With r²SCAN, we obtain for an O atom (bonded to 2 In, 1 Ga and 1 Zn; 3.34 Å from the defect) at an O vacancy (charge +2; the missing O was bonded to 4 In; nearest metals In at 2.3 Å, In at 2.5 Å, In at 2.6 Å, In at 2.9 Å and In at 3.2 Å) in amorphous oxide with a metal composition of In:Ga:Zn = 3:2:1 (remark: not checked against measurements; a learned potential made the glass; without the cell's charged background, about 0.2 eV higher per unit of positive charge; with the core hole its sign may differ) an initial-state O 1s binding-energy shift (relative to its element's mean in the defect-free film) of 0.68 eV and an initial-state O 1s binding-energy shift (relative to the same atom without the defect) of 0.38 eV. Calculations on an O atom (bonded to 1 Ga and 2 Zn; 3.59 Å from the defect) at an O vacancy with one H 2.8 Å away (charge -1; as H on metal; the missing O was bonded to 2 Ga and 1 Zn; the metals nearest to the vacant site are Ga at 1.5 Å, Zn at 1.9 Å, Ga at 2.1 Å, Zn at 3.3 Å and Ga at 3.4 Å) in a-GaZnO (Ga:Zn = 1:1) with r²SCAN (remark: not checked against measurements; a learned potential made the glass; metals trap two of the electrons; without the cell's charged background, about 0.2 eV higher per unit of positive charge; with the core hole its sign may differ) yield an initial-state O 1s binding-energy shift (relative to its element's mean in the defect-free film) of -0.31 eV and an initial-state O 1s binding-energy shift (relative to the same atom without the defect) of -0.04 eV. With r²SCAN, we obtain for an O atom (bonded to 3 Ga and 1 Zn; to 3 Ga and 2 Zn without the defect; 3.64 Å from the defect) at an O vacancy holding one H (charge -1; as H on metal; the missing O was bonded to 1 In, 2 Ga and 1 Zn; nearest metals Ga at 1.7 Å, Zn at 2.1 Å, In at 2.3 Å, Ga at 2.6 Å and Ga at 3.4 Å) in amorphous oxide with a metal composition of In:Ga:Zn = 1:4:1 (remark: not checked against measurements; a learned potential made the glass; metals trap two of the electrons, and in HSE06 such forms are almost never as stable as charge +1; includes a lasting rearrangement of the glass; without the cell's charged background, about 0.2 eV higher per unit of positive charge; with the core hole its sign may differ) an initial-state O 1s binding-energy shift (relative to its element's mean in the defect-free film) of -0.15 eV and an initial-state O 1s binding-energy shift (relative to the same atom without the defect) of 0.20 eV. Calculations on an O atom (bonded to 2 In, 1 Ga and 1 Zn; 2.74 Å from the defect) at an O vacancy holding two H (charge 0; as two H on metals; the missing O was bonded to 3 In and 1 Zn; nearest metals In at 2.1 Å, In at 2.1 Å, Zn at 2.3 Å, In at 2.5 Å and Zn at 2.9 Å) in amorphous In-Ga-Zn oxide (In:Ga:Zn = 3:1:1) with r²SCAN (remark: not checked against measurements; a learned potential made the glass; with the core hole its sign may differ) yield an initial-state O 1s binding-energy shift (relative to its element's mean in the defect-free film) of 0.12 eV and an initial-state O 1s binding-energy shift (relative to the same atom without the defect) of -0.10 eV. With r²SCAN, we obtain for an O atom (bonded to 1 In and 2 Ga; 3.75 Å from the defect) at an O vacancy (charge 0; the missing O was bonded to 2 In and 1 Ga; nearest metals Ga at 1.6 Å, In at 1.9 Å, In at 2.6 Å, Ga at 3.1 Å and In at 3.6 Å) in a-InGaO (In:Ga = 2:1) (remark: not checked against measurements; a learned potential made the glass; with the core hole its sign may differ) an initial-state O 1s binding-energy shift (relative to its element's mean in the defect-free film) of -0.31 eV and an initial-state O 1s binding-energy shift (relative to the same atom without the defect) of -0.05 eV. Calculations on an O atom (bonded to 2 Ga and 1 Zn; 2.83 Å from the defect) at interstitial H (charge -1; as H on metal; nearest metals Ga at 1.7 Å, Ga at 1.8 Å, Zn at 2.7 Å, Zn at 3.0 Å and Ga at 3.1 Å) in a-GaZnO (Ga:Zn = 2:1) with r²SCAN (remark: not checked against measurements; a learned potential made the glass; usually not the lowest form at this charge; without the cell's charged background, about 0.2 eV higher per unit of positive charge; with the core hole its sign may differ) yield an initial-state O 1s binding-energy shift (relative to its element's mean in the defect-free film) of -0.35 eV and an initial-state O 1s binding-energy shift (relative to the same atom without the defect) of -0.29 eV. Calculations on an O atom (bonded to 1 In and 2 Ga; 2.68 Å from the defect) at interstitial H (charge -1; as H on metal; nearest metals Ga at 1.6 Å, Ga at 2.2 Å, Ga at 2.6 Å, In at 2.8 Å and Ga at 3.1 Å) in a-InGaO (In:Ga = 1:2) with r²SCAN (remark: not checked against measurements; a learned potential made the glass; usually not the lowest form at this charge; without the cell's charged background, about 0.2 eV higher per unit of positive charge; with the core hole its sign may differ) yield an initial-state O 1s binding-energy shift (relative to its element's mean in the defect-free film) of -0.16 eV and an initial-state O 1s binding-energy shift (relative to the same atom without the defect) of 0.09 eV. With r²SCAN, we obtain for an O atom (bonded to 2 In and 1 Ga; 2.53 Å from the defect) at interstitial H (charge -1; as H on metal; nearest metals Ga at 1.8 Å, In at 2.1 Å, In at 2.3 Å, In at 3.0 Å and Ga at 3.3 Å) in a-InGaO (In:Ga = 1:1) (remark: not checked against measurements; a learned potential made the glass; usually not the lowest form at this charge; without the cell's charged background, about 0.2 eV higher per unit of positive charge; with the core hole its sign may differ) an initial-state O 1s binding-energy shift (relative to its element's mean in the defect-free film) of -0.42 eV and an initial-state O 1s binding-energy shift (relative to the same atom without the defect) of -0.19 eV. Calculations on an O atom (bonded to 1 In and 2 Ga; to 2 In and 2 Ga without the defect; 3.60 Å from the defect) at interstitial H (charge -1; as H on metal; nearest metals In at 1.8 Å, Ga at 1.9 Å, In at 2.5 Å, Zn at 2.6 Å and In at 3.2 Å) in amorphous In-Ga-Zn oxide (In:Ga:Zn = 2:3:1) with r²SCAN (remark: not checked against measurements; a learned potential made the glass; usually not the lowest form at this charge; without the cell's charged background, about 0.2 eV higher per unit of positive charge; with the core hole its sign may differ) yield an initial-state O 1s binding-energy shift (relative to its element's mean in the defect-free film) of -0.45 eV and an initial-state O 1s binding-energy shift (relative to the same atom without the defect) of 0.13 eV. With r²SCAN, we obtain for an O atom (bonded to 3 Ga; 3.05 Å from the defect) at interstitial H (charge +1; as a hydroxyl; nearest metals Ga at 2.3 Å, Ga at 2.3 Å, Ga at 2.5 Å, Ga at 3.3 Å and Ga at 3.3 Å) in a-GaZnO (Ga:Zn = 5:1) (remark: not checked against measurements; a learned potential made the glass; without the cell's charged background, about 0.2 eV higher per unit of positive charge; with the core hole its sign may differ) an initial-state O 1s binding-energy shift (relative to its element's mean in the defect-free film) of 0.43 eV and an initial-state O 1s binding-energy shift (relative to the same atom without the defect) of -0.06 eV. With r²SCAN, we obtain for an O atom (bonded to 2 In and 2 Ga; 3.31 Å from the defect) at an O vacancy (charge 0; the missing O was bonded to 1 In and 2 Ga; nearest metals Ga at 1.5 Å, In at 1.8 Å, Ga at 2.3 Å, Ga at 3.2 Å and Ga at 3.4 Å) in a-InGaO (In:Ga = 1:5) (remark: not checked against measurements; a learned potential made the glass; with the core hole its sign may differ) an initial-state O 1s binding-energy shift (relative to its element's mean in the defect-free film) of -0.15 eV and an initial-state O 1s binding-energy shift (relative to the same atom without the defect) of 0.14 eV.